According to PBEsol with a finer k-mesh on r²SCAN+rVV10 geometries, a short-circuited metal-insulator-metal stack (metal: Al(110), insulator: wurtzite AlN(0001)) (single-domain film of 8 cation layers, abrupt interfaces, fcc-Al coherently strained to the film) (remark: the same calculation in r2SCAN+rVV10 missed its lab check; includes any change in the interface's bonding) has a change in electron Schottky barrier height on polarization reversal (P away from minus toward the electrode) of -0.04 eV.

According to r²SCAN+rVV10, a short-circuited metal-insulator-metal stack (metal: Pt(111), insulator: wurtzite Al0.67Sc0.33N(0001)) (8 cation planes thick, ordered alloy with zigzag chains of the rarer cation, at -1% biaxial strain, fcc Pt strained to fit the film, abrupt single-domain model) (remark: this method missed its lab check; includes any change in the interface's bonding) has a change in electron Schottky barrier height on polarization reversal (P away from minus toward the electrode) of -0.36 eV, a change in electron Schottky barrier height on polarization reversal, scaled to a thick film (P away from minus toward the electrode) of -0.35 eV and an effective electrode screening length (λ_eff) of -0.014 Å.

According to PBEsol with a finer k-mesh on r²SCAN+rVV10 geometries, a short-circuited SrRuO3/PbTiO3/SrRuO3 (001) capacitor with a tetragonal P4mm film and RuO2-terminated electrodes (21 cation-containing layers, PbO facing the electrodes, cubic SrRuO3 perovskite strained into registry with the film, atomically abrupt, monodomain) (remark: the same calculation in r2SCAN+rVV10 missed its lab check; carriers spilled into the film in r2SCAN+rVV10, so barriers and fields reflect a pinned band edge, not the interface; includes any change in the interface's bonding) has a change in electron Schottky barrier height on polarization reversal (P away from minus toward the electrode) of 1.15 eV.

At the r²SCAN+rVV10 level, a shorted ferroelectric capacitor with P4mm BaTiO3(001) meeting the terminal Ir plane of IrAl(001) at both interfaces (16 cation planes thick, ending in TiO2 below and BaO above, CsCl-type IrAl strained to fit the film, abrupt single-domain model, at the bottom electrode) (remark: this method missed its lab check; the electrode is strained by up to 6.2%; carriers spilled into the film in r2SCAN+rVV10, so barriers and fields reflect a pinned band edge, not the interface; includes any change in the interface's bonding) shows a change in electron Schottky barrier height on polarization reversal (P away from minus toward the electrode) of 0.49 eV, a change in electron Schottky barrier height on polarization reversal, scaled to a thick film (P away from minus toward the electrode) of 0.47 eV and an effective electrode screening length (λ_eff) of 0.061 Å.

At the PBEsol on r²SCAN+rVV10 geometries level, a short-circuited metal-insulator-metal stack (metal: Cu(111), insulator: wurtzite AlN(0001)) (single-domain film of 8 cation layers, abrupt interfaces, fcc-Cu coherently strained to the film) (remark: the same calculation in r2SCAN+rVV10 missed its lab check; includes any change in the interface's bonding) shows a change in electron Schottky barrier height on polarization reversal (P away from minus toward the electrode) of 0.37 eV.

According to TASK on r²SCAN+rVV10 geometries, a polar o-phase (Pca21) Hf0.5Zr0.5O2 (001) layer between two grounded Si-terminated CoSi2 (001) contacts (12 cation planes across the film, ordered alloy configuration, misfit taken up by straining the fluorite-type CoSi2, abrupt single-domain approximation, P measured from cubic fluorite) (remark: the same calculation in r2SCAN+rVV10 missed its lab check; the electrode is strained by up to 5.1%; includes any change in the interface's bonding) has a change in electron Schottky barrier height on polarization reversal (P away from minus toward the electrode) of -0.01 eV.

According to r²SCAN+rVV10, a ferroelectric Pca2_1 Hf0.5Zr0.5O2(111) film sandwiched between Mo-terminated MoN(0001) electrodes under short-circuit conditions (thickness = 6 cation planes, ordered alloy configuration, misfit strain applied to the NiAs-type MoN electrodes, abrupt interfaces and a single domain assumed, polarization w.r.t. nonpolar cubic fluorite) (remark: this method missed its lab check; the electrode is strained by up to 5.4%; includes any change in the interface's bonding) has a change in electron Schottky barrier height on polarization reversal (P away from minus toward the electrode) of 0.26 eV, a change in electron Schottky barrier height on polarization reversal, scaled to a thick film (P away from minus toward the electrode) of 0.31 eV and an effective electrode screening length (λ_eff) of 0.042 Å.

At the LDA on r²SCAN+rVV10 geometries level, a shorted capacitor of tetragonal (P4mm) PbTiO3 (001) between Ni-ended NiAl(001) electrodes (17 cation planes thick, ending in PbO, CsCl-type NiAl strained to fit the film, abrupt single-domain model) (remark: the same calculation in r2SCAN+rVV10 missed its lab check; a band edge may be pinned at the Fermi level; includes any change in the interface's bonding) shows a change in electron Schottky barrier height on polarization reversal (P away from minus toward the electrode) of 0.65 eV.

According to PBEsol with a finer k-mesh on r²SCAN+rVV10 geometries, a short-circuited LaNiO3/PbZr0.5Ti0.5O3/LaNiO3 (001) capacitor with a tetragonal P4mm film and NiO2-terminated electrodes (17 cation planes thick, ending in PbO, ordered alloy, cubic perovskite LaNiO3 strained to fit the film, abrupt single-domain model) (remark: the same calculation in r2SCAN+rVV10 missed its lab check; the electrode is strained by up to 5.1%; sensitive to spin; carriers spilled into the film in r2SCAN+rVV10, so barriers and fields reflect a pinned band edge, not the interface; includes any change in the interface's bonding) has a change in electron Schottky barrier height on polarization reversal (P away from minus toward the electrode) of 1.10 eV.

At the PBEsol with a finer k-mesh on r²SCAN+rVV10 geometries level, a tetragonal PbTiO3(001) thin film (space group P4mm) with rhodium (001) top and bottom electrodes shorted together (17 cation planes thick, ending in PbO, fcc Rh strained to fit the film, abrupt single-domain model) (remark: the same calculation in r2SCAN+rVV10 missed its lab check; includes any change in the interface's bonding) shows a change in electron Schottky barrier height on polarization reversal (P away from minus toward the electrode) of 0.20 eV.

According to RPBE on r²SCAN+rVV10 geometries, a shorted capacitor of tetragonal (P4mm) PbZr0.5Ti0.5O3 (001) between Al(001) electrodes (17 cation planes thick, ending in (Zr,Ti)O2, ordered alloy, fcc Al strained to fit the film, abrupt single-domain model) (remark: the same calculation in r2SCAN+rVV10 missed its lab check; carriers spilled into the film in r2SCAN+rVV10, so barriers and fields reflect a pinned band edge, not the interface; includes any change in the interface's bonding) has a change in electron Schottky barrier height on polarization reversal (P away from minus toward the electrode) of -0.74 eV.

At the PBEsol on r²SCAN+rVV10 geometries level, a shorted capacitor of polar (Pca21) HfO2 (111) between Mo-ended MoN(0001) electrodes (6 cation planes thick, NiAs-type MoN strained to fit the film, abrupt single-domain model, polarization counted from cubic fluorite) (remark: the same calculation in r2SCAN+rVV10 missed its lab check; the electrode is strained by up to 5.9%; includes any change in the interface's bonding) shows a change in electron Schottky barrier height on polarization reversal (P away from minus toward the electrode) of 0.10 eV.

At the PBEsol on r²SCAN+rVV10 geometries level, a ferroelectric Pca2_1 Hf0.5Zr0.5O2(001) film sandwiched between O-terminated RuO2(100) electrodes under short-circuit conditions (8 cation planes thick, ordered alloy, rutile RuO2 strained to fit the film, abrupt single-domain model, polarization counted from cubic fluorite) (remark: the same calculation in r2SCAN+rVV10 missed its lab check; sensitive to spin; includes any change in the interface's bonding) shows a change in electron Schottky barrier height on polarization reversal (P away from minus toward the electrode) of 1.46 eV.

According to LDA on r²SCAN+rVV10 geometries, a zero-bias (short-circuit) wurtzite AlN(0001) capacitor with two SrO-terminated SrIrO3(001) contacts (8-cation-layer film, SrIrO3 (cubic perovskite) strained to the film lattice, abrupt monodomain model) (remark: the same calculation in r2SCAN+rVV10 missed its lab check; an electrode reconstructed; carriers spilled into the film in r2SCAN+rVV10, so barriers and fields reflect a pinned band edge, not the interface; includes any change in the interface's bonding) has a change in electron Schottky barrier height on polarization reversal (P away from minus toward the electrode) of 2.77 eV.

At the LDA on r²SCAN+rVV10 geometries level, a ferroelectric Pca2_1 HfO2(001) film sandwiched between Zr-terminated ZrN(111) electrodes under short-circuit conditions (d = 8 cation planes, B1-phase ZrN strained to be commensurate with the film, one domain, abrupt junctions, P referred to the cubic fluorite parent phase) (remark: the same calculation in r2SCAN+rVV10 missed its lab check; the electrode is strained by up to 6.9%; includes any change in the interface's bonding) shows a change in electron Schottky barrier height on polarization reversal (P away from minus toward the electrode) of 0.38 eV.

At the r²SCAN+rVV10 level, a shorted thin-film capacitor of wurtzite-structured ZnO(0001) with Ta-terminated TaN(111) as top and bottom electrodes (single-domain model, film thickness of 8 cation planes, TaN (rock salt) epitaxially strained to the film) (remark: this method missed its lab check; an interface reacted; sensitive to the k-mesh; carriers spilled into the film in r2SCAN+rVV10, so barriers and fields reflect a pinned band edge, not the interface; includes any change in the interface's bonding) shows a change in electron Schottky barrier height on polarization reversal (P away from minus toward the electrode) of -0.01 eV, a change in electron Schottky barrier height on polarization reversal, scaled to a thick film (P away from minus toward the electrode) of -0.01 eV and an effective electrode screening length (λ_eff) of 0.000 Å.